[optB88-vdW//rev-vdW-DF2] reaction RuCp2* + O* → Ru(Cp)* + cyclo[CH(O)CHCHCHCH]* on Ru(10-15) precovered with 8.9 O per nm², surface cell area 1.69 nm² (remark: the same calculation in rev-vdW-DF2 missed its lab check on clean surfaces' barriers; the layer rearranges into a higher form than its reference, and a lower one may exist; an adsorbate's ring lies on the surface, and has nearly left its metal; the layer rearranges into a lower form than its reference; the layer has a lower arrangement that the search missed; the barrier may be far too high, as the path may not begin at the reactant's lowest pose; the search may have missed a lower arrangement of the layer; the barrier may be too low, as DFT didn't follow the whole path; a lower path may have been missed; only an estimate, as no saddle converged): activation barrier from the separately adsorbed reactants = 2.20 eV
[r²SCAN+rVV10//rev-vdW-DF2] the reaction acac* + O* → CH3C(O)CHC(CH2)O* + OH* on Rh(100), acac: acetylacetonate (remark: the same calculation in rev-vdW-DF2 missed its lab check): activation barrier from the separately adsorbed reactants = 0.91 eV